[HISS] monoclinic hafnium dioxide, Ni on the Hf site, overall spin moment 2 μB when the defect charge is +2, 1 μB when it is +1 (remark: the same atoms are lower as another defect; such values missed their lab check): energy released on relaxing charge state +2 from the equilibrium geometry of charge state +1 to its own = 1.26 eV, Huang-Rhys parameter for charge state +2, from the relaxed geometry of charge state +1 = 39, effective phonon energy ħΩ in charge state +2, along the +2/+1 configuration coordinate = 28 meV, energy released on relaxing charge state +1 from the equilibrium geometry of charge state +2 to its own = 1.36 eV, Huang-Rhys parameter for charge state +1, from the relaxed geometry of charge state +2 = 39, effective phonon energy ħΩ in charge state +1, along the +2/+1 configuration coordinate = 30 meV